Q: What does PET-OMat-S (machine-learned potential) give for tetragonal Li2MnSnSe4 in I-4, tetragonal (+1.5% (110) biaxial strain)?
A: The volume is 26.5 Å³ per atom.

Task: estimate the GGA-PBEsol result for trigonal NbGeC2 in P3m1, trigonal.
Answer: volume 13.0 Å³ per atom

Task: estimate the rev-vdW-DF2 result for trigonal ordered PbZnS1.75Se0.25 in P3m1, trigonal.
Answer: volume 26.5 Å³ per atom

Task: estimate the HSE result for orthorhombic NbPd2 in Immm, orthorhombic.
Answer: volume 15.4 Å³ per atom

Q: What does r2SCAN+rVV10 give for monoclinic SnBiS in C2/m, monoclinic (external pressure of 1.5 GPa)?
A: The volume is 28.9 Å³ per atom.

Q: What does MACE-MPA-0 (machine-learned potential) give for tetragonal Ni12AlSi3 in P4/mmm, tetragonal?
A: The volume is 10.9 Å³ per atom.

Q: What does GGA-PBEsol give for orthorhombic Na4Al3Ge in Pmm2, orthorhombic?
A: The volume is 22.4 Å³ per atom.

Task: estimate the PET-OMat-S (machine-learned potential) result for FeMnPt3Ni in P4mm (at 4 GPa) (remark: not the ground state).
Answer: volume 13.0 Å³ per atom

Q: What does PET-OMat-S (machine-learned potential) give for monoclinic Li3AuZn in C2/c, monoclinic?
A: The volume is 15.3 Å³ per atom.

Q: What does r2SCAN+D3(BJ) give for orthorhombic ordered HfS0.5Se1.5 in Fmm2, orthorhombic?
A: The volume is 19.6 Å³ per atom.

Task: estimate the r²SCAN result for rhombohedral Sr2TaZrO6 in R-3, rhombohedral.
Answer: volume 13.5 Å³ per atom

Task: estimate the MACE-MPA-0 (machine-learned potential) result for monoclinic NaCuMnSe2 in Cm, monoclinic (-0.8% (001) biaxial strain).
Answer: volume 21.2 Å³ per atom